With rev-vdW-DF2, we obtain for SiH3 adsorbed on Si-terminated IrSi(011) (axes b < a < c) precovered with 7.6 Si per nm² (1.57 nm² cell) a shortest Si(adsorbate)–Si(surface) bond length of 2.35 Å and a longest silicon-hydrogen bond length in the adsorbate of 1.50 Å.